Crystal  Space group  System  Method  Remark  Result  observed
hexagonal CeGa₂  #191  -  HSE06 hybrid DFT  -  computed band gap 0.00 eV  band gap 0 eV (AlB2 type, a metal, no gap)
orthorhombic Ti₂O₃  #71  P on the O site (site 1 of 2), substitution level 1/27  HISS  doubtful: the cell isn't fully relaxed  D(E) averaged from about 0.4 eV below to about 0.4 eV above EF 0.068 states/eV per atom  -
cubic Ta₂CrRu  #225  neutral missing Cr atom, calculated in a cell of 32 atoms  r2SCAN meta-GGA  -  average outward breathing displacement of the defect's nearest neighbours -0.025 Å; largest atomic shift in the host crystal 0.025 Å  -
tetragonal SrRh₂Sn₂  #139  (101) slab, 12.3 Å thin film  DFT (PBEsol)  -  D(E) averaged from about 0.2 eV below to about 0.2 eV above EF 0.607 states/eV per atom  -
rhombohedral La₂CoRhO₆  #148  (11-20) slab, 8.4 Å thin film  HSE06 hybrid DFT  doubtful  electron affinity (EA) 4.42 eV  -
monoclinic Ca₅Ag  #12  -  DFT (PBEsol)  -  lowest zone-centre optic mode frequency (negative when imaginary) 44.27 1/cm  -
monoclinic Ag₄C₄N₄Te₃S  #6  -  PET-MAD-S 1.6 (machine-learned potential)  -  highest zone-center phonon frequency of the computed cell 2156 1/cm; ΔH_mix relative to AgCNS (Pnnm) and AgCNTe (Pnnm) 5.678 meV atom⁻¹  -
monoclinic GaAl₃As₄  #8  neutral native As interstitial, calculated in a cell of 32 atoms  r2SCAN meta-GGA  -  computed widest band gap in the vicinity of the Fermi level 0.372 eV; computed highest occupied to lowest unoccupied eigenvalue gap 0.372 eV  undoped Ga0.25Al0.75As (alloy, F-43m): band gap 2.0 eV (300 K, indirect, Schottky barrier photoresponse)
Rh3Ni4  -  (001) film, about 12 Å thick ({100} on the underlying cubic axes), with Ir for the outermost Rh  HISS  -  D(E) averaged from about 0.2 eV below to about 0.2 eV above EF 0.377 states/eV per atom; spin polarization near the Fermi level -37.53 %; maximum local spin moment 1.240 μB  -
Sc6CoAg2  Amm2  neutral Sc vacancy (site 4 of 4), 27-atom cell  HISS  -  D(E) averaged from about 0.4 eV below to about 0.4 eV above EF 0.833 states/eV per atom  -
UBi2O6  P-3m1  (11-20) surface, 7.8 Å film  HISS  -  IP 6.34 eV  -
monoclinic V₃WCr  #12  -  SG4  -  D(E) averaged from about 0.2 eV below to about 0.2 eV above EF 1.048 states/eV per atom  -
Y5AuSe4  I4/m  La substituting for Y (next to 2 Au and 4 Se), 1 in 20  HSE06 hybrid DFT  -  substitution energy -0.08 eV  -
cubic Mg₃VO₄  #221  neutral missing O atom (next to 6 Mg), 32-atom cell, chemical potentials of the pure elements  HSE06 hybrid DFT  doubtful: it includes the strain energy of another functional's geometry  energy of formation 7.00 eV  -
tetragonal PdAuAgIn  #119  Cd on the Pd site, 20% Cd-doped  DFT (PBEsol)  -  D(E) averaged from about 0.4 eV below to about 0.4 eV above EF 0.336 states/eV per atom  -
triclinic HgZnSeTe  #1  neutral missing Se atom (next to 2 Hg and 2 Zn), calculated in a cell of 32 atoms  HSE06 hybrid DFT  -  computed widest band gap in the vicinity of the Fermi level 1.462 eV; computed highest occupied to lowest unoccupied eigenvalue gap 1.462 eV  -
orthorhombic HfTa₃C₄  #65  neutral missing Ta atom (site 1 of 2), 32-atom cell, chemical potentials of the pure elements  MACE-MPA-0 (machine-learned potential)  -  energy of formation 4.65 eV  -
cubic HfIrSn  #216  (110) slab, 6.7 Å thin film  DFT (PBEsol)  -  work function 4.23 eV  -
cubic Ti₂NbIn  #225  -  r2SCAN meta-GGA  -  E_f -0.16 eV/atom  -
monoclinic NiNb₂S₄Se₂  #12  -  r2SCAN+D3(BJ)  -  mean layer spacing 5.940 Å  -
monoclinic AgAuTe  #12  (001) slab, 11.1 Å thin film  r2SCAN meta-GGA  -  electron affinity (EA) 5.01 eV  -
B2 RhIn  -  -  DFT-LDA  -  D(E) averaged from about 0.4 eV below to about 0.4 eV above EF 0.523 states/eV per atom  -
rhombohedral Sc₃IrO₆  #148  neutral missing Ir atom (site 2 of 2), calculated in a cell of 40 atoms  r2SCAN meta-GGA  doubtful: two programs disagree under PBEsol  total spin magnetic moment of the cell 3 μB  -
rock-salt PuP  -  -  PBEsol+SOC  -  net magnetic moment μ 2.20 μ_B/atom  saturation moment per atom 0.21 μB (NaCl type, extrapolated to 0 K)
A15 V3Pd  Pm-3n  Ti substituting for V, 1 in 24  rMS-RPBEl  doubtful: it includes the strain energy of another functional's geometry  substitution energy -0.36 eV  -
AcAt3  -  (0001) film, about 12 Å thick, with Br for the outermost At  HSE06 hybrid DFT  -  IP 5.69 eV  -
tetragonal Ca₂Ir₂GeSi  #99  neutral missing Ir atom, 24-atom cell, chemical potentials of the pure elements  TM  doubtful: it includes the strain energy of another functional's geometry  energy of formation 2.12 eV  -
SrAg3Ga9  P-1  neutral Ga vacancy (5-fold site), 26-atom cell  r2SCAN meta-GGA  doubtful: a label or description may not fit the structure that was computed  D(E) averaged from about 0.4 eV below to about 0.4 eV above EF 0.316 states/eV per atom  -
monoclinic InGa₄As₅  #8  neutral missing As atom (site 3 of 5), 30-atom cell, chemical potentials of the pure elements  SevenNet-l3i5 (machine-learned potential)  -  energy of formation 2.70 eV  -
rhombohedral HfZr₂Ti₄N₇  #160  B on the N site (site 7 of 7), 4.76% B-doped  DFT-LDA  -  D(E) averaged from about 0.4 eV below to about 0.4 eV above EF 0.370 states/eV per atom  -
tetragonal ThCo₉Si₂  #141  neutral missing Co atom (10-fold site), calculated in a cell of 24 atoms  HSE06 hybrid DFT  -  D(E) averaged from about 0.4 eV below to about 0.4 eV above EF 0.357 states/eV per atom; spin polarization near the Fermi level 0.29 %; total spin magnetic moment of the cell 28.11 μB; maximum local spin moment 1.932 μB  -
orthorhombic K₂CdSn  #63  Ge on the Sn site, substitution level 1/8  HSE06 hybrid DFT  -  computed widest band gap in the vicinity of the Fermi level 0.312 eV; computed highest occupied to lowest unoccupied eigenvalue gap 0.312 eV  -